{"formula": "Al3Sc", "sg": "Pm-3m", "case": "B trapped at a vacancy of Sc, B next to 4 Al and 1 Sc", "xc": "r²SCAN", "Bader charge of B [e]": -3.06, "Bader volume of B [Å³]": 23.3}
{"formula": "clean (100) surface of silicon with p(2×2) ordering of buckled dimers", "case": "B atom (in C2H6B; bonded to 2 C, and to Si of the surface) of reacted BMe3 (split into C2H6B (on Si) and CH3 (on Si)), coverage 0.85 × 10¹⁴ cm⁻²", "xc": "r²SCAN on r²SCAN+rVV10 geometries", "remark": "other products may be lower; less sure, as electrons probably drifted into a level that the hole pulls down", "Bader charge of B (with the core hole, counting its charge) [e]": -0.50, "adsorbate's gain of Bader electrons with the core hole (which overstates the charge transfer)": 0.79}